{"formula": "MoP", "sg": "P-6m2", "xc": "phonons alone in PBEsol, at 300 K, with spin-orbit coupling", "phonon-limited resistivity at 300 K, with spin-orbit coupling [μΩ cm]": 10.26, "mean free path of electrons at 300 K, with spin-orbit coupling [nm]": 11.2}
{"formula": "Mg2HfIr2Ag", "sg": "P4/mmm", "xc": "phonons alone in PBEsol, at 300 K, with spin-orbit coupling", "phonon-limited resistivity at 300 K, with spin-orbit coupling [μΩ cm]": 9.95, "mean free path of electrons at 300 K, with spin-orbit coupling [nm]": 19.2}